Computed values

At the rev-vdW-DF2 level, the reaction Ta(N(CH3)2)2* → Ta(N(CH3)2)* + N(CH3)2* on N-terminated ε-TaN(10-11) (remark: this method puts whole depositions too far uphill) shows a reaction energy (each species adsorbed separately) of 0.16 eV.
According to r2SCAN+rVV10//rev-vdW-DF2, the elementary step SiF2N(CH3)2* → SiFN(CH3)2* + F* at the Co/Si-terminated (100) surface of CoSi (remark: not checked against measurements; the slab's lower magnetic state isn't used) has a reaction energy (each species adsorbed separately) of 0.75 eV.
According to rev-vdW-DF2, the Si2H6* + Br* reaction yielding SiH3SiH2* + HBr* on the Si-terminated (021) face of TiSi2 in the C49 structure (axis convention a < c < b) (remark: not checked against measurements) has a reaction energy (each species adsorbed separately) of 0.54 eV.
According to RPBE//rev-vdW-DF2, CH3CO(a) → CH3(a) + CO(a) on the molybdenum (111) surface (remark: not checked against measurements) has a reaction energy (each species adsorbed separately) of -0.28 eV.